According to DFT-r2SCAN, a missing As atom near the Al2O3/In0.5Ga0.5As(001) interface, As-terminated on the In0.5Ga0.5As side (distance into In0.5Ga0.5As from interface 1 of 6.8 Å, interface 1 being the upper (001) face of In0.5Ga0.5As with As termination, against Al2O3, neighbours 2 Ga + 2 In) (remark: one site in one model; one charge is only metastable; the defect moves or rebonds away from this site; not converged with the cell's size; the same calculation in HSE06 missed its lab check) has a defect transition level (-1/-3) above EV of In0.5Ga0.5As of 0.65 eV.